Q: What does a search for hops corrected in HSE06 (with a learned potential, which alone relaxed some or all structures) give for ScBe4C2N (R3m) (ion: Be, by: vacancy, directions: 1)?
A: The migration barrier for Be by vacancies along the easiest path, by HSE06 is 0.76 eV.